Simulation summary

| crystal | symmetry | system | functional | result |
|---|---|---|---|---|
| CaC2-type BaO2 | - | (110) surface, 10.7 Å film | r2SCAN | average nearest-neighbour interatomic distance 1.889 Å; vertical distance between the film's topmost and bottommost nuclei 7.982 Å; minimum nearest-neighbour distance 1.492 Å |
| CuAl2 | No. 12 | (100) surface, 11.9 Å film | PBEsol | average nearest-neighbour interatomic distance 2.552 Å; vertical distance between the film's topmost and bottommost nuclei 10.68 Å; minimum nearest-neighbour distance 2.442 Å |
| Pd3In | - | (100) film, about 8 Å thick ({110} on the underlying tetragonal axes), with Mg for the outermost In | PBEsol | average nearest-neighbour interatomic distance 2.705 Å; distance between the outermost atomic planes 6.027 Å; distance from a substituted site to the nearest host atom in the film 2.721 Å |
| CSi3 | No. 160 | (11-20) surface, 8.2 Å film | PBEsol | average nearest-neighbour interatomic distance 1.996 Å; vertical distance between the film's topmost and bottommost nuclei 8.000 Å; minimum nearest-neighbour distance 1.824 Å |
| orthorhombic PbF2 | - | (010) surface, 5.8 Å film | PBEsol | average nearest-neighbour interatomic distance 2.365 Å; vertical distance between the film's topmost and bottommost nuclei 3.876 Å; minimum nearest-neighbour distance 2.291 Å |
| VHf2S4Se2 | No. 8 | 2D slab, 1 layer | PBE+D3(BJ) | average nearest-neighbour interatomic distance 2.487 Å; distance between the outermost atomic planes 3.140 Å; lattice parameter along the a axis 3.530 Å; lattice constant b 18.32 Å |
| CsAlBr4 | Pnma | (001) surface, 15.4 Å film | PBE | average nearest-neighbour interatomic distance 2.585 Å; vertical distance between the film's topmost and bottommost nuclei 14.56 Å; minimum nearest-neighbour distance 2.306 Å |
| Sc2InN3 | No. 71 | (010) surface, 9.1 Å film | PBEsol | average nearest-neighbour interatomic distance 2.210 Å; vertical distance between the film's topmost and bottommost nuclei 6.851 Å; minimum nearest-neighbour distance 2.157 Å |